CAsOF7 [P1] was studied in r2SCAN+rVV10, where its mean atomic volume equals 13 Å^3/atom.
BaPdS2 [Cmcm] was studied in r2SCAN's bands fitted to HSE06's (with spin-orbit coupling), where its band-gap energy of the bands employed, from HSE06 with spin-orbit coupling (SOC) equals 1.19 eV.
Nb6C5H [C2/m] was studied in r2SCAN, where its mean atomic volume equals 11 Å^3/atom.
Within r2SCAN, Na3MgP [P4/nmm] is found to have a density of 1.47 g/cm³, a formation energy with respect to competing phases of 25 meV/atom, a cohesive energy (E_coh) of 2.10 eV atom⁻¹ and a DOS at the Fermi level of 0.21 per eV per atom.
Within r2SCAN, the (110) surface of FeSb2 [Pnnm] is found to have a surface formation energy of 0.8 J/m².
C-type yttrium oxide (temperature: 300) was studied in HSE06, where its lattice thermal conductivity along the most conductive direction at 300 K from the Boltzmann transport equation with HSE06 equals 12.95 W/m·K, its isotopically pure mean κ_L at 300 K (HSE06, BTE) equals 13.04 W/m·K, its fraction of the scattering of heat-carrying phonons arising from four-phonon (4ph) processes in an HSE06 Boltzmann transport calculation at 300 K equals 2.0 %, its phonon mean free path at 50% cumulative lattice thermal conductivity at 300 K (BTE, HSE06) equals 126.5 nm, its 300 K lattice thermal conductivity (LTC) along a from the Peierls–Boltzmann equation using HSE06 equals 12.95 W/m·K and its bb component of the lattice thermal conductivity tensor at 300 K (BTE with HSE06 force constants) equals 12.95 W/m·K. In experiments on it, the thermal conductivity is 13 W/(m K) (bixbyite, 300 K).
Within r2SCAN+rVV10, the (100) surface of Sr8As5Br [I-4] (remark: perhaps lowered by a distortion) is found to have a surface formation energy of 0.9 J/m².
Rh2Si3Se3 [R-3] was studied in Meep, on r2SCAN+rVV10 with the gap of HSE06, where its extinction ratio of the wire-grid polarizer at 365 nm equals 47.5 dB and its transmittance of the wire-grid polarizer at 365 nm equals 53 %.